Calculated properties

Task: estimate the r2SCAN + T-matrix result for interstitial Mn in w-AlN (charge state +1) (remark: not checked against measurements; the defect's scattering is probably a little low; a charged defect's resonance can depend on the cell's size).
Answer: lowest frequency of resonant phonon scattering, identified from phase shifts, sharp or broad 8.2 THz